Calculated properties

2H-VSe2 [P63/mmc], sheet, 1 layer by HSE03 -> theoretical band gap E$_g$ 0.7 eV
ZrTeS4 [P2/m], sheet, 1 layer by LDA -> theoretical band gap E$_g$ 1.2 eV
Zr2CoNiSb2 [I-42d], (110) surface, 4.3 Å film by PBEsol -> theoretical band gap E$_g$ 0.0 eV
Ti2PdN [R-3m], (11-20) surface, 7.3 Å film by HISS -> theoretical band gap E$_g$ 0.0 eV
(001)-oriented orthorhombic Al$_2$GeO$_5$ surface [Cmcm, orthorhombic], slab thickness = 9.4 Å by HSE06 -> theoretical band gap E$_g$ 6.1 eV
(010)-oriented orthorhombic Al$_2$GaNiPd$_2$Hf$_3$ surface [Amm2, orthorhombic], slab thickness = 18.2 Å by mBEEF -> theoretical band gap E$_g$ 0.0 eV
(010)-oriented monoclinic ScY$_5$N$_6$ surface [C2/m, monoclinic], slab thickness = 15.3 Å by HSE06 -> theoretical band gap E$_g$ 1.0 eV
orthorhombic Al$_5$Pt$_2$Ni$_2$Si$_3$ [Fmm2, orthorhombic] by OFR2 -> theoretical band gap E$_g$ 0.0 eV